Calculated properties

crystal & space group & theory & remark & Mn$_6$Co$_5$Ge–Mn$_6$Fe$_5$Ge mixing energy (Cmmm endmembers as reference) [meV per atom] \\
\hline
Mn6Fe4CoGe & Amm2 & optPBE-vdW & doubtful: it includes the strain energy of another functional's geometry & 14.12 \\